Computed values

Task: estimate the r²SCAN ΔSCF on r²SCAN+rVV10 geometries result for a Xe atom (bonded to 2 F) of intact adsorbed XeF2 on bare monoclinic HfO2(001) (coverage 0.95 per nm²) (remark: not checked against measurements; the surface is metastable, as it has a lower form; at best metastable, as a reacted form is lower).
Answer: initial-state part of the Xe 3d5/2 shift (relative to Xe bonded to 2 F in gaseous XeF2) 0.79 eV